Calculated properties

Formula  System  Method  Remark  Result
Si(001)-(2×1):H at an in-plane strain of +1.5%  neutral Ge atom on Si's site, surface cell area 2.44 nm²  ωB97M-V//r2SCAN+rVV10  r2SCAN+rVV10 missed its lab check  energy of the atom in the outermost layer relative to the ninth layer 0.12 eV; E<sub>seg</sub>(9→2), negative = favourable -0.02 eV; ΔE(9→3) between dimer rows, negative when favorable -0.04 eV; energy of the atom in the third layer under a dimer row relative to the ninth layer 0.04 eV; energy change on moving the atom from the ninth to the fourth layer, between dimer rows -0.04 eV; ΔE<sub>seg</sub> (L9 → L4, sub-dimer-row site), <0 favourable 0.03 eV
Al at the Σ5 (210)[001] symmetric tilt grain boundary in bcc Mo  substituting for Mo 0.5 Å from the boundary plane, one solute atom per 0.89 nm²  r²SCAN  this method missed its lab check  energy change on moving the solute from a substitutional site in bulk Mo to the segregation site -0.26 eV
SiO<sub>2</sub>/Si<sub>0.5</sub>Ge<sub>0.5</sub>(001) stack (unstrained substrate)  Ge atom (bonded to 2 Si at 2.39 to 2.46 Å and 1 Ge at 2.53 Å; 0.0 Å from the defect's centre; 0.3 Å into the Si0.5Ge0.5 from the interface) at a Ge dangling bond (backed by two Si and one Ge) (charge -1; 0.3 Å into the Si0.5Ge0.5 from the interface) in a stack  HSE06 ΔSCF  atoms' shifts narrowly missed their lab check; one small model of the interface; the alloy is an ordered stand-in  defect-induced shift in the Ge 2p binding energy of the same atom -1.52 eV
amorphous InGaZnO4 of low density (5.24 g/cm³)  Ga atom (bonded to 4 O; 3.75 Å from the defect) at an O vacancy holding two H (charge 0; as two H on metals; the missing O was bonded to 2 Ga and 1 Zn; nearest metals Ga at 1.9 Å, Zn at 2.1 Å, Ga at 2.2 Å, In at 3.4 Å and Ga at 3.7 Å)  r²SCAN  not checked against measurements; a learned potential made the glass; with the core hole its sign may differ  initial-state gallium 1s core-electron binding energy minus its mean value in the film without defects -0.15 eV; ΔE<sub>B</sub>(Ga 1s, initial state) with respect to the same site in the defect-free cell -0.19 eV
gas-phase protolytic ligand exchange between TiBr<sub>4</sub> and (CH<sub>3</sub>)<sub>3</sub>CNH<sub>2</sub> forming Ti((CH<sub>3</sub>)<sub>3</sub>CNH)Br<sub>3</sub> and HBr  -  PW6B95-D3(BJ)//ωB97X-D3(BJ)  the same calculation in ωB97M-V missed its lab check on activation energies  H(TS) − H(separated reactants) at 298 K on the singlet (S = 0) surface 49.7 kJ/mol
substitutional Co impurity at a lattice site 1.8 Å beneath the (100) surface of Ir  -  rev-vdW-DF2  this method missed its lab check on pure metals; the real surface reconstructs, unlike this one; its moment differs between functionals, so its structure may too  E<sub>sub</sub> (Co replacing Ir, vs. solid Ir and FM solid Co) 0.11 eV; segregation energy relative to the equivalent site 3.8 Å below the surface (negative if this site is favored) -0.09 eV
gaseous Si(SH)2  name: bis(sulfanyl)silicon  ωB97M-V//ωB97X-D3(BJ)  -  lowest-energy spin multiplicity 1
(0001) surface of ruthenium with every fcc hollow occupied by one hydrogen atom  surface Ru atom (bonded to 2 H and 9 Ru, and to O of the adsorbate; level with the adsorbate-free surface's top heavy atom; one of 3 alike) beside intact adsorbed O2, adsorbed at an areal density of 0.99/nm²  r2SCAN+rVV10  at best metastable, as a reacted form is lower; a bond of the surface opens  length of the shortest ruthenium–hydrogen bond 1.87 angstrom; longest Ru–H bond 1.88 angstrom; Ru-Ru bond length (min) 2.56 angstrom; max. Ru-Ru bond distance 2.76 angstrom; bond length between surface Ru and adsorbate O 2.11 angstrom